Computed values

Within DFT-HSE06, CrScO2F2 (I4_1md) is found to have a theoretical bandgap of 4.1 eV.
KBa2CuO4 (I4/mmm) was studied in DFT-r2SCAN, where its theoretical minimum vertical gap between the valence and conduction bands equals 1.71 eV.
intermetallic Cs2Au2Hg (P-4m2) was studied in DFT-PBE, where its theoretical bandgap equals 0.6 eV.
the cesium rubidium platinum carbide CsRbPtC2 (P-3m1) was studied in DFT-HSE06, where its theoretical bandgap equals 1.9 eV.
Within DFT-r2SCAN, VTaGeC (P6_3mc) is found to have a ΔEf of -0.5 eV per atom.
Within r2SCAN+rVV10, CrCsBr2Cl (Cc) is found to have a calculated density of 4.32 g/cc, an E_compound − E_competing phases of 1 meV per atom and a cohesive energy (E_coh) of 3.37 eV per atom.
the rhodium beryllium phosphide Rh6BeP4 (P-43m) was studied in DFT-r2SCAN, where its net spin moment equals 0.0 μ_B/atom.
RbSbO2 (C2/c) was studied in r2SCAN+rVV10, where its calculated density equals 4.92 g/cc and its cohesive energy (E_coh) equals 4.01 eV per atom.
Li2AuTl (Fm-3m) was studied in DFT-PBE, where its net spin moment equals 0.0 μ_B/atom.
Within r2SCAN+rVV10, Na2Ba3C6S4 (R-3m) is found to have a V/N of 21 Å³ per atom.
the lead europium sulfide PbEu3S4 (Cmmm) was studied in r2SCAN+rVV10, where its site magnetic moment (max.) equals 6.80 μ_B, its net magnetization equals 1.20 T, its magnitude of the spin polarisation of the Fermi-level density of states equals 100 % and its min(E_non-FM) − EFM equals 11 meV per magnetic atom.
Au3AsI (R-3m) was studied in r2SCAN+D4, where its ΔEf equals 0.0 eV per atom.
the potassium lithium beryllium chloride KLiBeCl4 (Ama2) was studied in DFT-PBE, where its ΔEf equals -1.8 eV per atom.
CuCaSF (P4/nmm) was studied in DFT-HSE06, where its net spin moment equals 0.0 μ_B/atom.
Within r2SCAN+D4, the mercury fluoride Hg3F2 (Pa-3) is found to have a net spin moment of 0.0 μ_B/atom.
the potassium magnesium chloride K2MgCl4 (I4/mmm) was studied in DFT-HSE06, where its theoretical bandgap equals 6.3 eV.
the lutetium sulfide LuS2 (P2_1/c) was studied in DFT-HSE06, where its theoretical minimum vertical gap between the valence and conduction bands equals 2.27 eV, its calculated density equals 6.90 g/cc and its E_compound − E_competing phases equals 85 meV per atom.
the barium strontium fluoride Ba3Sr2F10 (R-3m) (site: Ba) was studied in an estimate of Eu²⁺'s light (r2SCAN+U ΔSCF and a learned potential's force constants, scaled to measurement), where its estimated Eem(Eu²⁺, 5d → 4f) equals 2.83 eV.
Within DFT-r2SCAN, Ca2LaNbO6 (P21) is found to have a ΔEf of -3.4 eV per atom.
MnWO4 (I41md) was studied in DFT-r2SCAN, where its theoretical minimum vertical gap between the valence and conduction bands equals 1.03 eV.
Within r2SCAN+U+rVV10, V3Cl5F (P-1) is found to have a site magnetic moment (max.) of 2.44 μ_B, a net magnetization of 0.00 T and a min(E_non-FM) − EFM of -72 meV per magnetic atom.
Within DFT-r2SCAN, intermetallic GdNi3Sn2 (P6/mmm) is found to have a modulus of elasticity in shear of 42 GPa and a modulus of elasticity of 112 GPa.
CsAuHg (Imm2) was studied in r2SCAN+rVV10, where its calculated density equals 9.58 g/cc, its E_compound − E_competing phases equals 59 meV per atom, its cohesive energy (E_coh) equals 2.02 eV per atom and its electronic DOS g(EF) equals 0.01 per eV per atom.
intermetallic MgRh2Cu (Fm-3m) was studied in DFT-PBE, where its ΔEf equals -0.1 eV per atom.